Simulation summary

r²SCAN run on Ru (P6₃/mmc, hexagonal), vacancy-trapped fluorine, F next to 3 Ru finished: lowest of the three local vibrational mode energies of F (host atoms fixed) = 30 meV, F vibrational energy ħω (middle of three modes, frozen host lattice) = 30 meV, highest vibrational mode energy ħω of F (host atoms fixed) = 37 meV